| Crystal | Space group | Functional | Shear modulus [GPa] | Young's modulus [GPa] | Poisson ratio | Density [g/cm³] | Hydrostatic bulk modulus [GPa] | Universal anisotropy index |
|---|---|---|---|---|---|---|---|---|
| tetragonal K4Ge9O20 | I41/a | DFT (r2SCAN) | 35.6 | 89.1 | 0.25 | 4.00 | 59.3 | 0.15 |
| tetragonal W6NbTa | P4/mmm | DFT (r2SCAN) | 127 | 332 | 0.31 | 17.5 | 287 | 0.11 |
| orthorhombic Ga2PdRh3 | Pmc21 | DFT (r2SCAN) | 72.5 | 195 | 0.34 | 11 | 209 | 0.20 |
| orthorhombic PtGe4 | Ccce | DFT (r2SCAN) | 57.8 | 145 | 0.25 | 9.07 | 96.4 | 0.34 |
| tetragonal Rh5Y2P2 | P4/mmm | DFT (r2SCAN) | 85.0 | 216 | 0.27 | 8.68 | 158 | 0.11 |
| rhombohedral Zr2Mg3 | R-3m | DFT (r2SCAN) | 18.0 | 48.7 | 0.35 | 3.64 | 54.8 | 41 |
| orthorhombic Ag3PdLa4 | Pmm2 | DFT (r2SCAN) | 9.1 | 25.8 | 0.42 | 7.30 | 53.9 | 2.9 |
| tetragonal PdRu2Zr3 | P4/mmm | DFT (r2SCAN) | 56.5 | 153 | 0.35 | 9.08 | 173 | 0.45 |
| orthorhombic AlNi2Ba | Pmmn | DFT (r2SCAN) | 21.7 | 57.8 | 0.33 | 5.50 | 55.6 | 1.4 |
| monoclinic CaAs2 | P21/m | DFT (r2SCAN) | 32.5 | 80.3 | 0.24 | 4.55 | 49.1 | 0.48 |
| monoclinic V2NaO4 | C2/c | r2SCAN+U | 39.6 | 103 | 0.29 | 3.77 | 64.4 | 14 |
| BaYAgTe2Se | Cmcm | r2SCAN+rVV10 | 26.5 | 66.7 | 0.26 | 6.16 | 45.2 | 0.18 |